When InAlS3 (Cm) is calculated with PBE+D3(BJ) (remark: without LO-TO splitting), the highest Γ-point phonon frequency is 426 cm^-1.